First-principles data

According to N12, a lead atom occupying a germanium lattice site in Mn3GeC (R-3m) (substitution level 1/7) has a density of states N(E) averaged over approximately EF ± 0.4 eV of 1.253 states/eV per atom, a DOS spin polarization near EF of -19.30 %, a M_tot per cell of 56.29 μ_B and a highest spin magnetic moment among all atomic sites of 2.772 μ_B.
At the HISS level, WZnAl2 (I-4m2) shows a density of states N(E) averaged over approximately EF ± 0.4 eV of 0.115 states/eV per atom.
According to optPBE-vdW, ZnAg (Fd-3m) has a density of states N(E) averaged over approximately EF ± 0.4 eV of 0.274 states/eV per atom.
At the vdW-DF3-opt1 level, LaAg2Zn (R-3m) shows a density of states N(E) averaged over approximately EF ± 0.4 eV of 0.671 states/eV per atom.
According to r2SCAN, Sr2Au3Ga4Bi (C222) has a density of states N(E) averaged over approximately EF ± 0.4 eV of 0.356 states/eV per atom.
According to vdW-DF3-opt2, Sr5Si2Bi (I4/mcm) has a density of states N(E) averaged over approximately EF ± 0.4 eV of 0.359 states/eV per atom.
According to r2SCAN, a neutral germanium vacancy (next to 1 Ge and 3 Si) in Ge4Si9C (Cm) (28-atom simulation cell) (remark: doubtful: a label or description may not fit the structure that was computed) has a density of states N(E) averaged over approximately EF ± 0.4 eV of 0.180 states/eV per atom.
According to TASK, a neutral Mg vacancy (site 1 of 3) in Mg6VFeO8 (P4/mmm) (32-atom cell) has a density of states N(E) averaged over approximately EF ± 0.4 eV of 0.238 states/eV per atom, a DOS spin polarization near EF of 24.40 %, a M_tot per cell of 13.57 μ_B and a highest spin magnetic moment among all atomic sites of 3.933 μ_B.